DFT results

When LaScPd2SnTe (P-4m2) is calculated with DFT (PBEsol), the average volume per atom is 23.5 Å^3/atom.
When Ho7FeNi8Sb8 (F-43m) is calculated with r2SCAN meta-GGA, the theoretical density is 9.03 g/cm3 and the energy above the lowest-energy combination of other phases is 41 meV per atom.
When Mg4Te3I2 (I-4m2) is calculated with r²SCAN+rVV10, the theoretical density is 3.78 g/cm3, the energy above the lowest-energy combination of other phases is 28 meV per atom and the atomization energy per atom is 3.03 eV per atom.
When YTe3 (I41/amd) is calculated with r²SCAN+rVV10, the B0 is 45 GPa.